Calculated properties

monoclinic ZrO2 [P21/c], Ca on Zr's site next to Cl on O's site, charge -2, spin 1/2, on the O site with 3 Zr at a mean 2.09 Å, about C1 symmetry, nucleus: Cl with 2 Zr at 2.44 to 2.47 Å, 3 O at 2.62 to 2.78 Å and 1 Ca at 2.66 Å, part of the defect, 2.47 Å from the atom with the most spin | PBEsol on HSE06 geometries (remark: the isotropic part lacks core polarization; in a test radical the isotropic part was over 25% off the all-electron value) | a_iso(³⁵Cl): -1.55 MHz | b(³⁵Cl) (with A∥ = a + 2b): -0.35 MHz
4H-silicon carbide [P6₃mc], defect pair of B replacing C and Cl replacing C, 4H polytype, charge -1, spin 1/2, on the hexagonal site of C and the quasi-cubic site of C, about C1 symmetry, nucleus: Cl with 3 Si at 2.20 to 2.45 Å, part of the defect, 2.45 Å from the atom with the most spin | HSE06 (remark: the isotropic part lacks core polarization; in a test radical the isotropic part was over 25% off the all-electron value) | a_iso(³⁵Cl): 42.0 MHz | b(³⁵Cl) (with A∥ = a + 2b): 2.53 MHz